DFT results

AlZn2CuSe4 (I-42m) / r2SCAN meta-GGA / ρ_calc: 5.03 g cm⁻³ / E_hull (compound itself excluded from the hull): 0 meV per atom / cohesive energy Ec: 3.37 eV/atom
RhNaGeO4 (Pmmn) / r2SCAN meta-GGA / ρ_calc: 5.11 g cm⁻³ / cohesive energy Ec: 4.68 eV/atom
U3PN4 (R-3m) / r2SCAN meta-GGA / ρ_calc: 11.09 g cm⁻³ / cohesive energy Ec: 6.47 eV/atom / DOS(EF): 0.50 per eV per atom
Tl2HgSnSe4 (I-42m) / r2SCAN+rVV10 / ρ_calc: 7.76 g cm⁻³ / E_hull (compound itself excluded from the hull): -14 meV per atom / cohesive energy Ec: 2.90 eV/atom; vs lab value: density = 7.7871 g/cm³ (tetragonal, X-ray density)
KAgO (Cmcm) / r2SCAN meta-GGA / ρ_calc: 3.67 g cm⁻³ / cohesive energy Ec: 3.01 eV/atom; vs lab value: KAgO (tetragonal, I-4): density = 4.04 g/cm³ (X-ray density)
TeClF5 (P2_1) / r2SCAN+D4 / ρ_calc: 3.45 g cm⁻³ / E_hull (compound itself excluded from the hull): 7 meV per atom
BeFeB (Pnma), spin polarisation off / r2SCAN meta-GGA / ρ_calc: 5.68 g cm⁻³ / cohesive energy Ec: 5.07 eV/atom / DOS(EF): 0.63 per eV per atom
CdSiAs2 (P-4m2) / r2SCAN meta-GGA / ρ_calc: 5.02 g cm⁻³ / E_hull (compound itself excluded from the hull): 98 meV per atom / cohesive energy Ec: 2.98 eV/atom; vs lab value: CdSiAs2 (chalcopyrite, I-42d): density = 5.12 g/cm³ (298 K, X-ray)
Ag2Cs4F13 (P4/mmm) / r2SCAN meta-GGA / ρ_calc: 4.46 g cm⁻³ / E_hull (compound itself excluded from the hull): 26 meV per atom / cohesive energy Ec: 2.95 eV/atom
TiZrO4 (I4_1/amd) / DFT (PBE) / ρ_calc: 4.48 g cm⁻³ / E_hull (compound itself excluded from the hull): 78 meV per atom / cohesive energy Ec: 7.15 eV/atom; vs lab value: TiZrO4 (orthorhombic, Pbcn): density = 5.15 g/cm³ (theoretical density from unit cell)
GaNaTeO5 (P-1) / r2SCAN meta-GGA / ρ_calc: 4.81 g cm⁻³ / E_hull (compound itself excluded from the hull): 45 meV per atom / cohesive energy Ec: 4.14 eV/atom
AuNi4Y (F-43m), spin polarisation off / r2SCAN meta-GGA / ρ_calc: 10.47 g cm⁻³ / cohesive energy Ec: 4.70 eV/atom / DOS(EF): 0.80 per eV per atom
Pd2CoTi (P4/mmm), spin polarisation off / r2SCAN meta-GGA / ρ_calc: 9.77 g cm⁻³ / cohesive energy Ec: 4.75 eV/atom / DOS(EF): 1.00 per eV per atom
VAg3S4 (P-43m) / r2SCAN+rVV10 / ρ_calc: 4.02 g cm⁻³ / E_hull (compound itself excluded from the hull): 51 meV per atom / cohesive energy Ec: 3.76 eV/atom
NiCuF7 (P-1) / DFT (PBE) / ρ_calc: 4.00 g cm⁻³ / E_hull (compound itself excluded from the hull): 32 meV per atom / cohesive energy Ec: 3.11 eV/atom / DOS(EF): 0.65 per eV per atom
LaP5 (P2_1/m) / r2SCAN meta-GGA / ρ_calc: 3.67 g cm⁻³ / E_hull (compound itself excluded from the hull): -14 meV per atom / cohesive energy Ec: 4.17 eV/atom
Al3Zn2CuCe3 (P-62m) / DFT (PBE) / ρ_calc: 6.14 g cm⁻³ / E_hull (compound itself excluded from the hull): 35 meV per atom / cohesive energy Ec: 3.57 eV/atom / DOS(EF): 2.28 per eV per atom
AuSr2As (P2_1/m) / r2SCAN meta-GGA / ρ_calc: 6.38 g cm⁻³ / E_hull (compound itself excluded from the hull): 17 meV per atom / cohesive energy Ec: 3.60 eV/atom
TlPO4 (Cmcm) / r2SCAN meta-GGA / ρ_calc: 6.31 g cm⁻³ / E_hull (compound itself excluded from the hull): -22 meV per atom / cohesive energy Ec: 4.57 eV/atom
Ni3Th3P4 (I-43d) / r2SCAN meta-GGA / ρ_calc: 9.09 g cm⁻³ / E_hull (compound itself excluded from the hull): 95 meV per atom / cohesive energy Ec: 5.74 eV/atom
ThCoB4 (Cmmm) / r2SCAN meta-GGA / ρ_calc: 8.73 g cm⁻³ / cohesive energy Ec: 6.41 eV/atom / DOS(EF): 0.16 per eV per atom
Rb2HoIO6 (Fm-3m) / DFT (PBE) / ρ_calc: 6.28 g cm⁻³ / E_hull (compound itself excluded from the hull): 15 meV per atom
GdRb3O3 (Cmce) / r2SCAN meta-GGA / ρ_calc: 4.75 g cm⁻³ / E_hull (compound itself excluded from the hull): 16 meV per atom / cohesive energy Ec: 4.19 eV/atom
SrN2 (I4/mmm) / r2SCAN meta-GGA / ρ_calc: 4.23 g cm⁻³ / cohesive energy Ec: 4.40 eV/atom / DOS(EF): 0.482 per eV per atom